Within HSE06 (partly with r2SCAN force constants) + T-matrix and Boltzmann transport, a Na-on-Al substitution in aluminium nitride (charge state -2, free-carrier scattering neglected, directionally averaged) (remark: the same calculation in r2SCAN missed its lab check on dopants that give free carriers; the defect's scattering is probably a little low) is found to have a threshold defect concentration (lowering the lattice thermal conductivity at 300 K by 10%) of 7.1e+18 cm⁻³ and a threshold defect concentration (lowering the lattice thermal conductivity at 300 K by 50%) of 1.1e+20 cm⁻³.